| Formula | Symmetry | System | Theory | Lowest optical phonon at the zone centre (negative if imaginary) [cm⁻¹] |
|---|---|---|---|---|
| zirconium ditelluride (ZrTe2) | P-3m1, No. 164 | - | vdW-DF2 | 70.32 |
| MgAlCH | P4/mmm, No. 123 | +1.5% strain along the [110] axis, no transverse cell relaxation | GGA-PBEsol | 181.0 |
| Hg2 La1 | P6/mmm, No. 191 | -1% isotropic strain within the (0001) plane | PET-OMat-S (machine-learned potential) | 33.41 |
| ScSn2BiO6 | Amm2 | - | SevenNet-0 (machine-learned potential) | -99.95 |